Task: estimate the DFT-LDA result for LiYTe2 [R-3m].
Answer: hole mass (harmonic mean over directions) 0.435 m_e, shear modulus (Hill average) 23.70 GPa, Young's modulus (Hill average) 59.32 GPa, elastic constant C11 79.53 GPa and elastic constant C12 22.47 GPa